Computed values

Task: estimate the WC result for the (101) surface plane of Hf₃Zn₂ in P4/mmm (6.3 Å film).
Answer: density of states within about 0.2 eV of the Fermi energy 1.091 states/eV per atom

Task: estimate the LDA result for the (110) surface plane of MnCo₄ in I4/m (11.6 Å film).
Answer: density of states within about 0.2 eV of the Fermi energy 1.684 states/eV per atom, near-E_F spin polarization -25.07 % and largest single-site spin moment (m_max) 2.856 Bohr magnetons

Task: estimate the vdW-DF3-opt1 result for the (001) surface plane of MgZr in P4/nmm (9.5 Å film).
Answer: density of states within about 0.2 eV of the Fermi energy 1.420 states/eV per atom

Task: estimate the r2SCAN result for the (311) surface plane of CmO₂ in Fm3̄m (9.7 Å film) (remark: doubtful).
Answer: density of states within about 0.2 eV of the Fermi energy 0.549 states/eV per atom and near-E_F spin polarization 100 %

Q: What does r2SCAN give for the (101) surface plane of Rh₅Ni₄ in I4/mmm (6.6 Å film)?
A: The density of states within about 0.2 eV of the Fermi energy is 1.325 states/eV per atom, the near-E_F spin polarization is -32.08 % and the largest single-site spin moment (m_max) is 1.002 Bohr magnetons.

Q: What does r2SCAN give for the (110) surface of Zr2PdAl in P4/mmm (6.4 Å film)?
A: The density of states within about 0.2 eV of the Fermi energy is 0.739 states/eV per atom.

Q: What does r2SCAN give for the (101) surface plane of MgY₃Ir₂ in P4/mmm (9.9 Å film)?
A: The density of states within about 0.2 eV of the Fermi energy is 0.727 states/eV per atom.

Task: estimate the r2SCAN+SOC result for the (100) surface plane of La₂AgCu in Pmn2₁ (4.7 Å film).
Answer: density of states within about 0.2 eV of the Fermi energy 1.127 states/eV per atom

Q: What does r2SCAN+rVV10 give for the (100) surface plane of CaRhNiSi₂ in I4̄m2 (5.9 Å film)?
A: The density of states within about 0.2 eV of the Fermi energy is 0.490 states/eV per atom.

Task: estimate the r2SCAN+SOC result for the (110) surface plane of FeB-type ZrSi (5.0 Å film).
Answer: density of states within about 0.2 eV of the Fermi energy 0.465 states/eV per atom

Q: What does HSE03 give for Sc₈Te in P6̄2m?
A: The density of states within about 0.2 eV of the Fermi energy is 0.796 states/eV per atom.

Q: What does r2SCAN give for the (110) surface of LaYRhCu in F-43m (12.3 Å film)?
A: The density of states within about 0.2 eV of the Fermi energy is 0.753 states/eV per atom.

Q: What does r2SCAN give for the (101) surface of ZrNb4Mn5 in P4/mmm (6.0 Å film)?
A: The density of states within about 0.2 eV of the Fermi energy is 0.664 states/eV per atom, the near-E_F spin polarization is 16.36 % and the largest single-site spin moment (m_max) is 3.959 Bohr magnetons.

Q: What does r2SCAN give for the (100) surface plane of Mg₂LaInSi in I4mm (4.4 Å film)?
A: The density of states within about 0.2 eV of the Fermi energy is 0.488 states/eV per atom.

Q: What does r2SCAN+SOC give for the (11-20) surface of AgCu6 in R-3 (3.4 Å film)?
A: The density of states within about 0.2 eV of the Fermi energy is 0.292 states/eV per atom.

Q: What does PBEsol give for SrZn₂Al₂ in I4/mmm?
A: The density of states within about 0.2 eV of the Fermi energy is 0.361 states/eV per atom, the G_VRH is 44.98 GPa, the Young's modulus (Voigt–Reuss–Hill average) is 109.1 GPa, the second-order elastic constant C11 is 124.2 GPa, the second-order elastic constant C12 is 18.94 GPa and the second-order elastic constant C13 is 44.66 GPa.

Q: What does HSE06 give for the (11-20) surface of SrAu3 in R-3m (4.7 Å film)?
A: The density of states within about 0.2 eV of the Fermi energy is 0.250 states/eV per atom.

Task: estimate the PBEsol result for a (110) film of V₅Cr₃ (about 8 Å thick).
Answer: density of states within about 0.2 eV of the Fermi energy 1.111 states/eV per atom

Task: estimate the r2SCAN+SOC result for the (100) surface plane of LaIr₂GeSi in I4mm (8.3 Å film).
Answer: density of states within about 0.2 eV of the Fermi energy 0.435 states/eV per atom

Q: What does optPBE-vdW give for the (112̄0) surface plane of ZrNiCuAl in P6̄m2 (6.2 Å film)?
A: The density of states within about 0.2 eV of the Fermi energy is 0.889 states/eV per atom.

Task: estimate the r2SCAN result for the (101̄0) surface plane of Ti₂TaRu₆Al₃ in P3̄m1 (3.7 Å film).
Answer: density of states within about 0.2 eV of the Fermi energy 0.854 states/eV per atom

Task: estimate the HSE06 result for the (110) surface plane of Sc₅PtIn₄ in P4/mmm (9.2 Å film).
Answer: density of states within about 0.2 eV of the Fermi energy 0.391 states/eV per atom

Task: estimate the HSE06 result for the (101̄0) surface plane of Sc₃CoIn₃Ge₂ in P6̄2m (6.1 Å film).
Answer: density of states within about 0.2 eV of the Fermi energy 0.389 states/eV per atom

Task: estimate the vdW-DF-cx result for the (110) surface plane of Mo₂RhNi in Pmmm (8.8 Å film).
Answer: density of states within about 0.2 eV of the Fermi energy 1.005 states/eV per atom